{"formula": "V₃Al₃B₁₂H", "sg": "P6̄2m, hexagonal", "case": "no spin", "xc": "DFT-r2SCAN", "average volume per atom [A^3/atom]": 8}